* AlIn₂PSb₂ (Cm, No. 8): HSE06 shortest distance from Sb to its first shell of neighbours 2.671 Å, longest distance from Sb to its first shell of neighbours 2.829 Å
* BiSbSe₂Te (P2₁/m, No. 11): r2SCAN+D3(BJ) shortest distance from Sb to its first shell of neighbours 2.661 Å, longest distance from Sb to its first shell of neighbours 2.760 Å
* AlGa3P2Sb2 (C2): r2SCAN shortest distance from Sb to its first shell of neighbours 2.631 Å, longest distance from Sb to its first shell of neighbours 2.650 Å
* As₃CdGeIn₂Sb (Cm, No. 8): r2SCAN shortest distance from Sb to its first shell of neighbours 2.629 Å, longest distance from Sb to its first shell of neighbours 2.805 Å